First-principles data

When a bilayer of α-In2Se3-type Ga2S3 (fourfold side up) on α-In2Se3-type Ga2S3 (fourfold side down) midway between AbBcA BcAaB and AbBcA CaBbC stacking (stacking notation starts at the bottom, capitals mark anions) is calculated with r2SCAN+rVV10 (remark: not checked against measurements), the energy relative to AbBcA BcAaB stacking is 16.90 meV per unit cell and the interlayer spacing between the facing atomic planes is 3.267 Å.
When the gas-phase reaction BMe2(NHMe) → BHMe2 + HN=CH2 is calculated with ωB97M(2)//PBE0-D3(BJ) (remark: not checked against measurements), the reaction enthalpy at 298 K is 246.7 kJ/mol.
When an adlayer of CO on Co/Si-terminated CoSi2(110) (1.21 nm² cell) is calculated with rev-vdW-DF2 (remark: not checked against measurements), the mean adsorption energy per adsorbate (negative if bound) (0.8 per nm²) is -1.72 eV, the mean adsorption energy per adsorbate (negative if bound) (3.3 per nm²) is -1.76 eV, the mean adsorption energy per adsorbate (negative if bound) (4.9 per nm²) is -1.79 eV, the mean adsorption energy per adsorbate (negative if bound) (5.8 per nm²) is -1.67 eV, the mean adsorption energy per adsorbate (negative if bound) (6.6 per nm²) is -1.59 eV and the mean adsorption energy per adsorbate (negative if bound) (8.2 per nm²) is -1.45 eV.
We ran a collision-limit estimate on ωB97M-V//PBE0-D3(BJ) on the gas-phase reaction ZrCl3(OPh) → ZrCl3 + OPh (remark: not checked against measurements) and found that its log10 of an upper bound on the high-pressure rate constant in s⁻¹ (200 °C) is -26.7, its log10 of an upper bound on the high-pressure rate constant in s⁻¹ (300 °C) is -18.8 and its log10 of an upper bound on the high-pressure rate constant in s⁻¹ (400 °C) is -13.3.